DFT results

Compound; Symmetry; Case; expt.; Functional; Result
SnRbCsF6; #156; -; -; SevenNet-l3i5 (machine-learned potential); formation energy -2.8 eV/atom
AlGaAsSb; #156; -0.8% uniaxial strain along [0001]; -; LDA; lowest optical phonon frequency at Γ (imaginary shown as negative) 49.06 1/cm
AlN; -; -0.75% biaxial strain in the (0001) plane; unstrained AlN (wurtzite, P63mc): band gap = 6.2 eV (300 K, direct); PBEsol; calculated direct gap E_g,dir 4.248 eV
Hf2SnGeO8; P2; -; -; PBEsol; formation energy -2.6 eV/atom